Calculated properties

crystal & space group & system & theory & remark & result \\
\hline
Si(CH$_{3}$)$_{2}$-O Si-O bond of the ring Si(CH$_{3}$)$_{2}$O(SiH$_{2}$O) (a low-k organosilicate cluster model) cleaved by OH⁻ in water & - & 3 extra explicit H2O, [etchant] = 1 M, direct route, no adduct & ωB97M-V/C-PCM//B3LYP-D4 & this method missed its lab check; the change with temperature is unreliable & log10 of the per-bond transition state theory rate in s⁻¹ at 80 °C in 1 M etchant 5.6 \\
the gas-phase ligand exchange AlH2(C2H5) + BH3 → AlH3 + BH2CH2CH3 & - & - & ωB97X-D3(BJ) & - & molar reaction entropy Δ$_{r}$S at T = 298 K and p = 1 bar 2.8 J/(mol K); zero-point vibrational energy contribution to the heat of reaction -0.7 kJ/mol \\
CaF2 & Fm-3m & Na on Ca's site next to Y on Ca's site, in its lowest form at each charge & DFT-HSE06 & the supercell may bias an open shell's anisotropy; not checked against measurements & change in defect formation energy at -1.5% volumetric strain under hydrostatic deformation, charge state +1, Fermi level at the VBM 16 meV; change in defect formation energy at +1.5% volumetric strain under hydrostatic deformation, charge state +1, Fermi level at the VBM -20 meV; change in defect formation energy at -2% biaxial strain in the (001) plane, most favorable orientation, charge state +1, Fermi level at the VBM 29 meV; change in defect formation energy at +2% biaxial strain in the (001) plane, most favorable orientation, charge state +1, Fermi level at the VBM -30 meV; change in defect formation energy at -1% strain under uniaxial stress along [110] for charge state +1, most favorable orientation, Fermi level at the VBM 3 meV; change in defect formation energy at +1% strain under uniaxial stress along [110] for charge state +1, most favorable orientation, Fermi level at the VBM -6 meV \\
monoclinic HfO2(001) on amorphous SiO2 & - & O vacancy (charge -1; spin moment 1 μB; 0.6 Å into the amorphous SiO2 from the interface; nearest its centre are Si at 1.4 Å, Hf at 1.9 Å and O at 2.1 Å) in a stack & PBEsol on HSE06 geometries & atoms' shifts narrowly missed their lab check; one small model of the interface & defect-induced chemical shift of the oxygen 1s binding energy (initial state, one atom, lower-valued of 2 environments at 2.9 Å from the defect centre) -0.34 eV; change in O 1s binding energy on introducing the defect (initial-state model, single atom, higher in value of 2 kinds of site 2.9 Å from the defect centre) 0.97 eV; defect-induced initial-state ΔE$_{B}$(Si 2p) for one atom at a distance of 3.2 Å from the defect center 0.22 eV; defect-induced initial-state ΔE$_{B}$(Si 2p) for one atom at a distance of 3.3 Å from the defect center -0.27 eV; defect-induced initial-state ΔE$_{B}$(O 1s) for one atom at a distance of 3.7 Å from the defect center -0.05 eV; defect-induced initial-state ΔE$_{B}$(Hf 4f) for one atom at a distance of 3.7 Å from the defect center -0.40 eV \\
amorphous In-Ga-Zn-O (In:Ga:Zn = 2:1:1) & - & O atom (bonded to 1 In, 1 Ga and 1 Zn; 2.76 Å from the defect) at an O vacancy holding one H (charge -1; as H on metal; the missing O was bonded to 1 In, 1 Ga and 1 Zn; nearest metals Zn at 1.5 Å, Ga at 1.8 Å, In at 2.0 Å, Ga at 2.7 Å and Zn at 3.5 Å) & HSE06 on r2SCAN geometries & such values missed their lab check; a learned potential made the glass; the structure isn't a minimum in HSE06; it may ionize in a larger cell; metals trap two of the electrons, and in HSE06 such forms are almost never as stable as charge +1 & oxygen-17 quadrupolar coupling C_Q 4.07 MHz \\
Y-substituted tetragonal HfO$_{2}$ (P42/nmc) at 12.5% of cation sites with compensating vacancies at 3.12% of O sites, in a clustered configuration with the dopants on neighbouring sites & - & unstrained Hf$_{28}$Y$_{4}$O$_{62}$ supercell & DFT (LDA) & the same calculation in r2SCAN+rVV10 missed its lab check & ΔE relative to the polar Pca2_1 phase -13.8 meV per formula unit \\
bare GaN(10-10) & - & F atom (bonded to W; F-W 1.84 Å; one of 2 alike) of intact adsorbed WF6, coverage 1.01 per nm² & r2SCAN on r2SCAN+rVV10 geometries & partly dissociated, with a bond stretched by over 18%; less sure, as electrons probably drifted into a level that the hole pulls down & Bader charge of F with the core hole (hole charge included) 0.05 e; ΔN$_{Bader}$ of the adsorbate (core-hole state minus ground state, overestimates charge transfer) 0.36 \\
amorphous Ga-Zn oxide (Ga:Zn = 1:2) & - & Zn atom (with a share of the trapped electrons; neighbours O at 2.01, 2.04 and 2.08 Å; nearest metal Zn at 2.50 Å; 1.87 Å from the defect) at an O vacancy with one H 3.9 Å away (charge -1; as H on metal; the missing O was bonded to 4 Zn; the metals nearest to the vacant site are Zn at 1.6 Å, Zn at 1.8 Å, Zn at 1.9 Å, Zn at 2.1 Å and Zn at 2.9 Å) & DFT-r2SCAN & such values missed their lab check; a learned potential made the glass; it may ionize in a larger cell; metals trap two of the electrons, and in HSE06 such forms are almost never as stable as charge +1 & ⁶⁷Zn quadrupolar coupling constant C_Q -16.5 MHz; quadrupolar asymmetry parameter η$_{Q}$ 0.87 \\
amorphous In-Ga-Zn-O (In:Ga:Zn = 3:1:2) & - & O atom (bonded to 3 In and 1 Zn; 2.71 Å from the defect) at an O vacancy with one H 2.1 Å away (charge -1; as H on metal; the missing O was bonded to 3 In; the metals nearest to the vacant site are In at 1.8 Å, In at 2.1 Å, In at 2.5 Å, In at 3.7 Å and In at 3.7 Å) & DFT-r2SCAN & such values missed their lab check; a learned potential made the glass; the structure isn't a minimum in HSE06; it may ionize in a larger cell; metals trap two of the electrons, and in HSE06 such forms are almost never as stable as charge +1 & oxygen-17 quadrupolar coupling C_Q 1.27 MHz; quadrupolar asymmetry parameter η$_{Q}$ 0.18 \\
α-cristobalite SiO$_{2}$(101) with a single-silanol density of 4.9 nm⁻² & - & gain peak (mostly the rock of CH3 bonded to C; the lower in wavenumber of 2 such) in the infrared difference spectrum (after less before, reacting groups only, field normal to the surface, 20 cm-1 line width) of the step O-SiMe3* + [AlMe2(OiPr)]2 → O-Al2Me3(OiPr)2* + SiMe4 (earlier: SiMe3(NMe2) binds at O-H and loses NMe2 as HNMe2), slab model with a cell area of 1.6 nm² & r2SCAN+rVV10 & not checked against measurements; the product may have lower forms & height-matched single-line IR intensity gained per simulation cell 170 km/mol \\
gas-phase insertion Pt(MeCp)(CH3)3 + SiF2 → Pt(SiF2CH3)(MeCp)(CH3)2 & - & - & PBE0-D3(BJ)//ωB97X-D3(BJ) & the same calculation in ωB97M-V missed its lab check on activation energies; a far lower saddle may exist & enthalpy of the singlet transition state relative to the separated reactants at 298 K 88.3 kJ/mol \\
reaction Ir(hfac)(CO)2(g) + 5/2 H2(g) → Ir(s) + 2 CF3CHO(g) + 2 CO(g) + CH4(g) & - & hfac: hexafluoroacetylacetonate & CCSD(T) with measured sublimation enthalpies & - & ΔH$_{r}$ at 298 K 0.51 eV \\
zinc-blende ZnS & No. 216 & I-for-S substitution (IS), best-case growth conditions for incorporation, μ_I = -1.06 eV and μ_S = -1.97 eV with the elemental standard states as zero & r2SCAN with HSE06 band edges & not converged with the cell's size; not checked against measurements & E$_{f}$(q = +1, E$_{F}$ = E$_{VBM}$) -1.12 eV; E$_{f}$(q = -1, E$_{F}$ = E$_{VBM}$) 5.99 eV; E$_{form}$ (E$_{F}$ at midgap) 0.57 eV \\
amorphous In-Ga-Zn-O (In:Ga:Zn = 5:1:3) & - & In atom (bonded to 5 O and 1 H; to 6 O without the defect; 2.08 Å from the defect) at an O vacancy holding two H (charge +2; as one H on metal and a hydroxyl; the missing O was bonded to 2 In, 1 Ga and 1 Zn; nearest metals In at 2.2 Å, Zn at 2.2 Å, In at 2.3 Å, Ga at 2.3 Å and In at 3.4 Å) & LAK on r2SCAN geometries & such values missed their lab check, which had only other elements; a learned potential made the glass & ¹¹⁵In nuclear quadrupole coupling constant (C_Q) 224 MHz \\
bare Cu2O(111) & - & surface O atom (bonded to 3 Cu, and to C of the adsorbate; 0.2 Å below the adsorbate-free surface's top heavy atom) beside intact adsorbed hexafluoroacetylacetone (enol), coverage 0.81 per nm² & HSE06 ΔSCF on r2SCAN+rVV10 geometries & its lab check passed, but had no case like this; another termination may be more stable; the surface is metastable, as it has a lower form; includes a rearrangement of the slab; at best metastable, as a reacted form is lower & O 1s binding energy (referenced to the vacuum level of the adsorbate-free surface, calibrated to one measured line) 537.25 eV; O 1s binding energy shift relative to the substrate peak 1.57 eV \\
aqueous H$_{3}$PO$_{4}$-mediated cleavage of Si-O in SiF$_{3}$-OAl(OH)$_{3}$⁻, a cluster mimicking Al silicate & - & explicit solvation by 3 further H2O, 1 mol dm⁻³ etchant, by an associative mechanism & LC-ωPBE-D3(BJ)/SMD//B3LYP-D4 & this method missed its lab check; includes the metal's uptake of water; the metal may hold too few waters; forms with a further bridge, which can be much lower, were left out & ΔG$_{RC}$ relative to isolated reactants (T = 25 °C) -11.3 kJ/mol; Gibbs free energy of the first transition state (Si-O bond formation) relative to the separated reactants at 25 °C 11.2 kJ/mol; Gibbs free energy of the first intermediate (adduct) relative to the separated reactants at 25 °C -6.8 kJ/mol; ΔG of the second intermediate vs. separated reactants (adduct, 25 °C) 9.5 kJ/mol; Gibbs energy ΔG of transition state 3 (silicon–oxygen bond formation) at 25 °C with respect to the reactants at infinite separation 16.3 kJ/mol; Gibbs energy of the third reaction intermediate (adduct) minus the summed Gibbs energies of the individual reactants at 25 °C -11.4 kJ/mol \\
single Bi adatom at a square-microfacet (A-type) step on the Rh(111) surface & - & - & DFT-PBEsol & the same calculation in r2SCAN+rVV10 missed its lab check on barriers & terrace migration energy for hopping, upper terrace 0.176 eV; activation energy for adatom hopping along the foot of the step 0.444 eV; barrier for adatom descent by rolling over the step edge, from the upper-edge site 0.540 eV; Schwoebel barrier for hopping over the step edge (descent saddle less terrace saddle) 0.456 eV; downhill exchange barrier at the step, from the upper edge 0.817 eV; step-edge (Ehrlich–Schwoebel) barrier for interlayer exchange, descent saddle minus terrace saddle 0.733 eV \\
BAs & No. 216 & fully relaxed (001)[110] shear deformation & HSE06 on r2SCAN geometries & the same calculation in r2SCAN missed its lab check & τ$_{ideal}$ (est. at r2SCAN γ$_{peak}$) 31.8 GPa \\
Ti$_{2}$CN & No. 141 & Cl bound to the Ti vacancy, Cl next to 5 Ti and 4 C and 5 N, host C displaced off the lattice sites, including the vacancy's formation, Cl taken from Cl2 gas, removed Ti referred to the pure element & r2SCAN+rVV10 on rescaled r2SCAN geometries & not checked against measurements & heat of solution without zero-point correction 6.56 eV; zero-point-corrected dissolution energy (zero-point term from r²SCAN) 6.61 eV \\
reaction 1/2 [RuCl2(CO)3]2(g) + 7 AlH3(N(CH3)3)(g) → RuAl6(s) + AlHCl2(g) + 7 N(CH3)3(g) + 3 CO(g) + 10 H2(g) & - & - & ωB97M-V with measured sublimation enthalpies and rev-vdW-DF2's formation energy of the solid & this method missed its lab check & ΔH$_{r}$ at 298 K -1.02 eV \\
amorphous In-Ga-Zn-O (In:Ga:Zn = 2:1:3) & - & O atom (neighbours Ga at 1.89 Å (which has 5 O), Zn at 1.96 Å (4 O), Zn at 2.02 Å (4 O)), melt-quench model no. 1, without defects, 1 eV smearing, energy calibration from the experimental ZnO peak position & r2SCAN with half a core hole & not checked against measurements; a learned potential made the glass & absolute height of the 1st of 2 peaks in the oxygen K-edge absorption spectrum 1.14 Mb; X-ray absorption cross-section σ at the 2nd of 2 O K-edge peaks 0.48 Mb \\
Cu$_{2}$Al$_{3}$ & No. 164 & random distribution of Al on the Cu sublattice, 15% of Cu sites, equivalent to 6.0 per 100 total lattice sites & LDA on PBEsol geometries & a cell changed shape, which a film might not allow; it may no longer have this structure & electronic density of states at the Fermi energy, N(E$_{F}$) 0.30 states/(eV atom) \\
amorphous InGaZnO4 with 6.9 OH per nm² & - & surface O atom (bonded to Ga, and to Al of the adsorbate; accepting an H bond from O; 1.2 Å below the adsorbate-free surface's top heavy atom) beside the adsorbed product of the step O-H* + O-AlEt2* → (O)2AlEt* + C2H6 (earlier: AlEt3 monomer binds at O-H and loses Et as C2H6), coverage 0.86 per nm² & r2SCAN on r2SCAN+rVV10 geometries & one small patch, and a learned potential made the glass; the surface is metastable, as it has a lower form; the product may have lower forms & initial-state Bader charge of O (no core hole) -1.46 e; Bader charge of O with the core hole (hole charge included) -0.85 e \\
reaction Al(Me-amd)Cl* → Al(Me-amd)* + Cl* on Al-terminated Ni2Al3(10-11) & - & Me-amd: N,N'-dimethylacetamidinate & harmonic transition-state theory on optB88-vdW//rev-vdW-DF2 & the same calculation in rev-vdW-DF2 missed its lab check on barriers & log10 k$_{fwd}$ (s⁻¹) at 200 °C 4.1; log10 k$_{fwd}$ (s⁻¹) at 300 °C 5.6; log10 k$_{fwd}$ (s⁻¹) at 400 °C 6.7; log10(k$_{rev}$/s⁻¹) at 300 °C, per site at unit coverages 7.9 \\
gaseous SnH(NMe2)2 & - & name: bis(dimethylamido)hydridotin & binary-encounter-Bethe (BEB) theory on G0W0 levels//ωB97X-D3(BJ) & not checked against measurements & electron energy at the peak of the ionisation cross section 68 eV \\
Mo(110) + 0.5 ML O (3-fold hollow, 2×1) & - & one impact of a neutral 35 eV Ar atom, incident along the normal, on a line that passes 0.97 Å from Mo 0.1 Å below the top and 1.70 Å from Mo at the top, slab at 0 K, at the moment of the greatest force on the projectile & DFT-r2SCAN & not checked against measurements; one trajectory, not a mean & potential energy U, with U = 0 for the slab at rest and the projectile infinitely far away 18.83 eV \\
In-Zn-O in the amorphous phase (In:Zn at. ratio 1:2) & - & H atom (of a hydroxyl; nearest O at 0.969 and 2.29 Å; its O has Zn at 2.03 Å (which has 5 O), Zn at 2.05 Å (4 O), In at 2.26 Å (6 O)) at interstitial H (charge +1; as a hydroxyl; nearest metals Zn at 2.4 Å, Zn at 2.4 Å, Zn at 2.5 Å, Zn at 2.6 Å and In at 2.8 Å) & HSE06 on r2SCAN geometries & such values missed their lab check, which had only other elements; a learned potential made the glass & ²H quadrupole coupling constant C_Q 0.294 MHz; quadrupolar asymmetry parameter η$_{Q}$ 0.01 \\
O vacancy with added N near the amorphous Al$_{2}$O$_{3}$/amorphous InGaZn$_{4}$O$_{7}$ interface & - & within non-crystalline InGaZn$_{4}$O$_{7}$, 0.2 Å from interface no. 2 & TASK & one site in one model; a metastable level in HSE06; the glass itself may hold the carrier; includes a wider rearrangement of the stack; the same calculation in HSE06 missed its lab check & trap energy E$_{T}$ − E$_{V}$ for the +3/+2 transition, with respect to the a-InGaZn$_{4}$O$_{7}$ valence band 1.38 eV; trap energy E$_{T}$ − E$_{V}$ for the +2/+1 transition, with respect to the a-InGaZn$_{4}$O$_{7}$ valence band 2.00 eV \\
rhombohedral perovskite LaAlO$_{3}$ & - & N-for-O substitution complexed with an Al vacancy (NO–VAl), charge +1, C1 symmetry, local vibrational mode: the 2nd highest of 2, an asymmetric O-N-O stretch & DFT-r2SCAN & its lab check passed, but had no case like this & harmonic wavenumber shift Δν for ¹⁵N-for-¹⁴N substitution at the defect's nitrogen atom -15.8 1/cm; harmonic isotopic shift on replacing ¹⁶O with ¹⁸O at a site 1.38 Å from the defect's N -12.7 1/cm \\
o-Hf$_{0.5}$Zr$_{0.5}$O$_{2}$(100)/a-SiO$_{2}$ heterostructure & - & Zr atom (bonded to 6 O at 2.08 to 2.45 Å and 1 F at 2.16 Å; bonded to the added F; 1.8 Å into the orthorhombic Hf0.5Zr0.5O2 from the interface) at an O vacancy with added F (charge -1; 0.7 Å into the orthorhombic Hf0.5Zr0.5O2 from the interface) in a stack & PBEsol ΔSCF on HSE06 geometries & atoms' shifts narrowly missed their lab check; one small model of the interface; the alloy is an ordered stand-in & Zr 3d core-level shift vs. the average line in pristine orthorhombic Hf$_{0.5}$Zr$_{0.5}$O$_{2}$ -1.80 eV; initial-state contribution to the Zr 3d core-level shift, referenced to the mean line in defect-free orthorhombic Hf$_{0.5}$Zr$_{0.5}$O$_{2}$ -1.08 eV; final-state contribution to the Zr 3d core-level shift relative to the average line inside defect-free orthorhombic Hf$_{0.5}$Zr$_{0.5}$O$_{2}$ -0.72 eV \\
diffusion of Co along the Cu(111)–α-Al$_{2}$O$_{3}$(0001) coincidence boundary, Al$_{2}$O$_{3}$ being Al-terminated & - & 13:4 coincidence cell, rotation angle 13.9°, Al$_{2}$O$_{3}$ strained by -4.2% and -4.2% & DFT-r2SCAN & this method missed its lab check; an idealized interface; the cell's two interfaces act on each other across the thin layer & segregation energy from the Cu lattice interior, most stable bulk site as reference (negative = stable segregation) -0.54 eV \\
adsorbed H$_{2}$O on the mixed Ru/Si-terminated (110) surface of CsCl-type RuSi with a precoverage of 14.4 Si atoms per nm² & - & periodic surface cell of 0.97 square nanometres & RPBE//rev-vdW-DF2 & the same calculation in rev-vdW-DF2 missed its lab check on clean surfaces & energy of adsorption (negative = exothermic) 0.01 eV \\